Computed values

Within r²SCAN+rVV10, double-layer TiBr2 is found to have a work of adhesion (Wad) of 0.203 J m-2, an interfacial shear stiffness of 11.1 GPa/nm and an interlayer gap measured between outermost atom centers of 3.195 angstrom.

PtCoO2(01-12) on NaHF2(01-12) was studied in r²SCAN+rVV10, where its shortest distance across the interface equals 1.97 angstrom and its interface dipole Δ equals 0.80 eV.

a Pd(001) coating on NiSi(210) was studied in r²SCAN+rVV10, where its interface distance d_int equals 1.22 angstrom.

Within DFT (r2SCAN), Ga on 3C-SiC(001) is found to have an interfacial energy of 1.48 J m-2.

Within r²SCAN+rVV10, Hf5Te4(110) on ZnO(11-20) (remark: this method failed a lab check: work of separation) is found to have an ideal work of separation (W_sep) of 1.29 J m-2.

hexagonal CdSe(11-20) on ferroelectric orthorhombic ZrO2(100) was studied in r²SCAN+rVV10, where its ideal work of separation (W_sep) equals 0.59 J m-2, its shortest distance across the interface equals 2.29 angstrom and its interface dipole Δ equals -0.23 eV.

Within r²SCAN+rVV10, a Pt(111) coating on LiF(110) is found to have an interface distance d_int of 2.57 angstrom.

an Au(111) coating on Li2O(110) was studied in r²SCAN+rVV10 with HSE06 band edges, where its n-type Schottky barrier height equals 4.18 eV.

PrOBr(001) on BaZnO2(01-12) was studied in r²SCAN+rVV10, where its ideal work of separation (W_sep) equals 0.87 J m-2, its shortest distance across the interface equals 2.39 angstrom and its interface dipole Δ equals 1.48 eV.

Within r²SCAN+rVV10, I4/m CsAgO(101) on Cm B4C(010) is found to have a shortest distance across the interface of 1.39 angstrom and an interface dipole Δ of -3.32 eV.

Within HSE06 + spin-orbit coupling, MgTe/Hg0.3125Mg0.6875Te on CdTe(110) is found to have a conduction band offset of the second layer with respect to the first layer of -0.906 eV, a valence band offset of the first layer with respect to the second layer of -0.428 eV, a computed band gap Eg of the first layer of 2.891 eV and a computed band gap Eg of the second layer of 1.557 eV.

Within r²SCAN+rVV10 with HSE06 band edges, AgYTe2(100) covered by V3Ge(100) (remark: this method failed a lab check: a barrier's change between two metals on one substrate) is found to have an n-type Schottky barrier height of 0.55 eV and a p-type Schottky barrier height of 0.89 eV.

Within r²SCAN+rVV10, hexagonal Co(0001) on KNdTe2(0001) (remark: this method failed a lab check: work of separation) is found to have an ideal work of separation (W_sep) of 0.36 J m-2.

monoclinic HfO2(111) covered by NiB(110) was studied in r²SCAN+rVV10 with HSE06 band edges (remark: this method failed a lab check: a barrier's change between two metals on one substrate), where its n-type Schottky barrier height equals 1.79 eV and its p-type Schottky barrier height equals 3.87 eV.

Within r²SCAN+rVV10, a Re(0001) coating on CaF2(111) is found to have an interface distance d_int of 2.46 angstrom.

Within r²SCAN+rVV10, Hf(0001) on BaF2(111) (fluorite structure) is found to have an interface distance d_int of 1.88 angstrom.

F_i at the Ge/Si(110) heterointerface (1.59×10¹⁴ per cm²) was studied in DFT (r2SCAN), where its energy of an interstitial in bulk Si relative to the main interface site equals -0.03 eV, its interfacial interstitial energy relative to the main interface site equals 0.00 eV and its energy of an interstitial in bulk Ge relative to the main interface site equals -0.05 eV.

NbZr deposited on a-SiO2 was studied in DFT (r2SCAN) (remark: a learned potential made the glass), where its effective metal work function equals 3.801 eV, its electrode work function (WF) after interface cleavage equals 3.409 eV and its rigid work of separation equals 2.927 J m-2.

Within r²SCAN+rVV10, Na2Se(111) on KMgH3(100) is found to have a shortest distance across the interface of 2.16 angstrom.

Fm-3m LaN(100) on Fm-3m BaO(100) was studied in r²SCAN+rVV10, where its ideal work of separation (W_sep) equals 1.37 J m-2, its shortest distance across the interface equals 2.57 angstrom and its interface dipole Δ equals 1.19 eV.

Within r²SCAN+rVV10, Pt(111) on Ir(111) is found to have an ideal work of separation (W_sep) of 4.73 J m-2, a shortest distance across the interface of 2.74 angstrom and a junction contact potential of 0.13 eV.

the Hf(0001)/monolayer HfSe2 contact was studied in r²SCAN+rVV10, where its unrelaxed W_sep equals 1.748 J m-2, its vertical distance between the monolayer and the surface equals 2.309 angstrom, its work function Φ of the contact equals 4.494 eV and its change in vacuum level upon adsorption of the 2D material equals 0.242 eV.

crystalline OsTa deposited on a-Al2O3, interfacial oxygen 2 nm⁻² was studied in r²SCAN with HSE06 band edges (remark: a learned potential made the glass; doubtful), where its p-type Schottky barrier height equals 3.891 eV.

FeNi3(110) on cubic ZrO2(110) was studied in r²SCAN+rVV10, where its shortest distance across the interface equals 1.92 angstrom and its interface dipole Δ equals 1.12 eV.

Fm-3m CoSi2(110) on Fm-3m K2Se(111) was studied in r²SCAN+rVV10, where its shortest distance across the interface equals 3.16 angstrom and its interface dipole Δ equals 1.90 eV.

a-SiO1.45N0.36 in contact with Ge was studied in dielectric-dependent PBE0 (remark: a learned potential made the glass; this method failed its lab check), where its computed Eg of the dielectric equals 7.396 eV.

Within DFT (r2SCAN), C49-TiSi2 on Si(001), with interfacial Cl is found to have an interfacial energy of 1.13 J m-2.

Co(0001) on TaN(10−11) (ε-TaN structure) was studied in r²SCAN+rVV10, where its interface distance d_int equals 1.53 angstrom.

RuO2(100) on WO3(001) was studied in r²SCAN+rVV10 (remark: this method failed a lab check: work of separation), where its ideal work of separation (W_sep) equals 0.65 J m-2.

Within r²SCAN with HSE06 band edges, crystalline Zr3HfN4 deposited on a-ZrO2 (remark: a learned potential made the glass; doubtful) is found to have a p-type Schottky barrier height of 4.287 eV.

Fd-3m C(111) on Fm-3m Al(111) was studied in r²SCAN+rVV10 (remark: this method missed its lab check), where its film ε∞,zz (z along the surface normal) equals 5.83.

P21212 Pd7Se4(100) on Fd-3m La2Hf2O7(110) was studied in r²SCAN+rVV10, where its shortest distance across the interface equals 2.11 angstrom and its interface dipole Δ equals 1.21 eV.